Crystal  Space group  Method  Energy of formation [eV/atom]
Na3YF6  P21  r2SCAN  -3.5
ThCu2As2  P-3m1  HSE06  -0.8
palmierite-type Ba₃Nb₂O₈  -  r2SCAN  -3.2
Hf₂ZnN  P6₃/mmc, no. 194  r²SCAN+rVV10  -1.1
K₂PbCr₂O₈  R3̄m, no. 166  r2SCAN  -2.0
Mg₃Ga  P6₃/mmc, no. 194  r2SCAN  -0.1
AuSbTe  P3m1  r²SCAN+D4  -0.1
Na2ThP2  P-3m1  r²SCAN+rVV10  -1.0
ZnAl  R-3m  r2SCAN  0.0
Ti₂B₂C  R3̄m, no. 166  r2SCAN  -1.1
Co₃NbO₆  R3, no. 146  r²SCAN+rVV10  -1.8
CsMgF₃  Pm3̄m, no. 221  r2SCAN  -3.5